Computed values

Crystal	Symmetry	System	Theory	Remark	Result
monoclinic Sr3Pd2Ge4(001) slab	C2/m	17.5 Å slab	r²SCAN	-	surface energy 0.82 J/m2
Y2IrPdC	P4/mmm	neutral Pd vacancy, 40-atom cell, from the pure elements	r2SCAN+SOC	-	defect formation energy 1.45 eV
tetragonal FeCoPt	I4mm	-	HSEsol	-	density of states within about 0.2 eV of the Fermi level 0.362 states/eV per atom; spin polarisation near the Fermi level -41.83 %; largest spin moment on one atom 3.354 μB
Sc3MnAl3Si2	P-62m	-	r²SCAN	not the ground state	volume 17.0 Å³/atom